r²SCAN predicts that GaReTi2 (space group Fm-3m) has an electrical resistivity of a square nanowire 8 nm wide at 300 K (r2SCAN) of 75.0 μΩ cm.